Computed values

1. W2Ru3Pt in P1: optB88-vdW density of electronic states g(E) within roughly 0.4 eV on either side of the Fermi level 0.969 states/eV per atom
2. Hf₄FePt in #124, (101) facet, d_slab = 4.2 Å: DFT-r2SCAN density of electronic states g(E) within roughly 0.2 eV on either side of the Fermi level 1.102 states/eV per atom